single Pt adatom at a close-packed step on the Au(100) surface
functional: transition-state theory on PBEsol with r2SCAN+rVV10's prefactor
remark: the same calculation in r2SCAN+rVV10 missed its lab check on barriers; the adatom is metastable, as it's lower once it enters or rearranges the surface
terrace diffusion hop rate per path at 25 °C: 1.5e-09 s⁻¹
terrace diffusion hop rate per path at 100 °C: 2.7e-05 s⁻¹
terrace diffusion hop rate per path at 250 °C: 2.0 s⁻¹
terrace diffusion hop rate per path at 400 °C: 970 s⁻¹

trigonal Ni2Al3 (space group #164), Nb diffusing by the vacancy mechanism, on the Al sublattice, in a pair with one Al vacancy
functional: optB86b-vdW on r2SCAN geometries
remark: the same calculation in r2SCAN missed its lab check; a structure wasn't relaxed in its final electronic state; an upper bound
diffusion activation energy at constant vacancy concentration: 0.41 eV

hydroxylated hexagonal La2O3(0001) (10.0 OH nm⁻²), reaction O-H* + O-Ta(NtBu)(NEt2)2* → (O)2Ta(NtBu)(NEt2)* + HNEt2 (later ligand exchange; following O-H* + Ta(NtBu)(NEt2)3 → O-Ta(NtBu)(NEt2)2* + HNEt2; the grafted Ta is bonded to one O and one OH of the surface), 1.20 nm² surface cell
functional: transition-state theory on HSE06-D3(BJ)//r2SCAN+rVV10
remark: r2SCAN+rVV10 missed its lab check on barriers; may be largely strain; other bonds change too; the products lie above the transition state
log k (base 10, s⁻¹), 100 °C: 7.4
log k (base 10, s⁻¹), 200 °C: 8.4
log k (base 10, s⁻¹), 300 °C: 9.1
log k (base 10, s⁻¹), 400 °C: 9.6

stack of α-In2Se3 (fourfold side up), α-In2Se3 (fourfold side down) and α-In2Se3 (fourfold side down) (bottom to top) in AcBbA CaAbC BcCaB stacking, anion positions in capital letters, lowest atomic plane first
functional: rev-vdW-DF2
remark: not checked against measurements; rough, as the gap is nearly or fully closed
difference in mean electrostatic potential at the atomic sites (layer 2 minus layer 1, counted from the bottom): 174.7 mV
difference in mean electrostatic potential at the atomic sites (layer 3 minus layer 2, counted from the bottom): -769.1 mV

hydroxylated alpha-phase Al2O3 (0001) with 15.3 × 10¹⁴ bridging OH groups per cm², Pt atom (in a molecule with no bond to the surface; bonded to 8 C) of intact adsorbed Pt(MeCp)Me3, adsorbed at a surface density of 0.73 × 10¹⁴ per cm²
functional: PBEsol ΔSCF on r2SCAN+rVV10 geometries
remark: not checked against measurements; less sure for a transition metal in a compound
core-level Pt 4f7/2 binding-energy shift (relative to Pt bonded to 8 C in gaseous Pt(MeCp)Me3): -0.76 eV

gaseous SbCl3(SMe2), name: trichloro(dimethyl sulfide)antimony
functional: binary-encounter-Bethe (BEB) theory on Hartree-Fock orbitals with an ωB97M-V threshold
remark: not checked against measurements
70 eV total electron ionisation (EI) cross-section: 22.5 Å²
100 eV total electron ionisation (EI) cross-section: 21.5 Å²
200 eV total electron ionisation (EI) cross-section: 16.4 Å²
500 eV total electron ionisation (EI) cross-section: 9.37 Å²
1000 eV total electron ionisation (EI) cross-section: 5.60 Å²

cubic cerium dioxide (space group #225), cleavage along the (311) plane, fluorite structure, cleaved between atomic layers 0.82 Å apart, both surfaces O-terminated
functional: HSE06 on r2SCAN geometries
remark: not checked against measurements; the clean faces are a reconstruction, which may need heat to form
relaxed W_sep (1×1 cell, total for the two surfaces): 2.51 J m-2

clean (110) surface of molybdenum, band of the antisymmetric C-H stretch of CH3 bonded to three Mo (the lower in wavenumber of 2 such; one mode per cell) at the reacting site after the step AlMe3 → AlMe2* + Me*, cell area 1.1 nm²
functional: DFT-PBEsol
remark: the product may have lower forms
average length of the stretching bonds: 1.136 Å

B3 aluminum antimonide, Ca substituting for Al, Δμi = 0 for all elements, relative to the elemental phases
functional: r2SCAN+rVV10 with HSE06 band edges
remark: not checked against measurements
E_form (EF at midgap): 0.05 eV
preferred defect charge q with the electron chemical potential at mid-gap: -1 e

bare Al(111), Cl atom (bonded to 2 Al of the surface; one of 2 alike) of the adsorbed product of the step WCl4* → WCl3* + Cl* (earlier: WCl5 dissociates at its bond to Cl), coverage 0.91 per nm²
functional: PBEsol ΔSCF on r2SCAN+rVV10 geometries
remark: not checked against measurements; the product may have lower forms
Cl 2p3/2 BE shift (after adding the work function of the surface without adsorbates, reference: Cl attached to H in HCl vapor): -4.17 eV

(101) surface of α-cristobalite SiO2 with 4.9 Q³ silanols/nm², band of the antisymmetric C-H stretch of CH3 bonded to N (the lower in wavenumber of 2 such; 5 modes per cell) at the reacting site after the step O-SiMe3* + ZrCp(NMe2)3 → O-Zr(C5H5)(NMe2)2* + SiMe3(NMe2) (earlier: SiMe3(NMe2) binds at O-H and loses NMe2 as HNMe2), cell area 1.6 nm²
functional: r2SCAN+rVV10
remark: not checked against measurements; the product may have lower forms
out-of-plane IR intensity per cell: 50 km/mol

reaction Hf(CpH)(NH2)Cl2* → Hf(CpH)Cl2* + NH2* on Hf/N-terminated HfN(100)
functional: rev-vdW-DF2
remark: this method puts whole depositions too far uphill
reaction energy relative to isolated adsorbed species, without coadsorbate interactions: 0.52 eV

MoSSe (S-Mo-Se upward) sliding atop MoSSe (Se-Mo-S upward) from AbA BcB to AbA CaC stacking, anion sites in capitals, lowest plane first, at a biaxial strain of -4%
functional: optB86b-vdW
remark: the same calculation in r2SCAN+rVV10 missed its lab check; sensitive to the choice of valence shells
shear domain wall width (Frenkel-Kontorova model): 4.44 nm

baddeleyite-type hafnia, Sr substituting for Hf neighboring the Cu interstitial, charge 0, spin 1/2, about C1 symmetry, nucleus: Cu with 4 O at 1.90 to 1.93 Å and 2 Hf at 2.55 Å, part of the defect and with the most spin
functional: PBEsol on HSE06 geometries
remark: not checked against measurements
⁶³Cu quadrupole coupling constant CQ: -11.7 MHz

Zn substituting for Al at the Σ3 (111)[1-10] symmetric tilt grain boundary in NiAl with the CsCl structure, solute swapped for an Al atom 1.8 Å from the plane of the boundary, one per 0.57 nm² of boundary area
functional: DFT (r2SCAN)
remark: not checked against measurements
bulk-to-segregation-site energy difference for the solute, substitutional in bulk NiAl as reference (negative = exothermic segregation): 0.01 eV

amorphous In-Ga-O with In:Ga = 1:5, Ga atom (neighbours O at 1.79, 1.83 and 1.87 Å; H at 1.64 Å; nearest metal Ga at 3.04 Å; 1.64 Å from the defect) at an O vacancy holding one H (charge +1; as H on metal; the missing O was bonded to 1 In and 2 Ga; nearest metals Ga at 1.7 Å, Ga at 1.8 Å, In at 2.6 Å, Ga at 3.3 Å and In at 3.7 Å)
functional: DFT (r2SCAN)
remark: not checked against measurements; a learned potential made the glass; without the cell's charged background, about 0.2 eV higher per unit of positive charge; with the core hole its sign may differ
Ga 1s BE shift (initial state only) vs. mean Ga BE of the defect-free film: 0.30 eV
ΔEB(Ga 1s, initial state) with respect to the same site in the defect-free cell: 0.52 eV